Simulation summary

## Be2AsN3 (Imm2)
hybrid DFT (HSE06) results
net moment: 0.0 μB/atom

## NaIr2B2 (sodium iridium boride) (I4/mmm)
DFT (r2SCAN) results
net moment: 0.0 μB/atom

## Cd3Zn2TeSe4 (Imm2)
r²SCAN+rVV10 results
net moment: 0.0 μB/atom

## Ca2Ti3O8 (calcium titanium oxide) (R-3m)
r²SCAN+rVV10 results
net moment: 0.0 μB/atom

## CaW4C4 (I4/m)
DFT-PBEsol results
net moment: 0.0 μB/atom

## MgBeMn2Ga4Mo3O16 (P3m1)
hybrid DFT (HSE06) results
net moment: 0.0 μB/atom

## Li2CdTe2 (P3m1)
r²SCAN+rVV10 results
net moment: 0.0 μB/atom

## In3O2 (indium oxide) (R-3m)
DFT (r2SCAN) results
net moment: 0.0 μB/atom